At the rVV10 level, Rh<sub>2</sub>K<sub>2</sub>SeS<sub>3</sub> [Cm] (remark: doubtful: it includes the strain energy of another functional's geometry) shows an energy of mixing from KRhSe2 and KRhS2 in the P-3m1 structure of 8.557 meV/atom.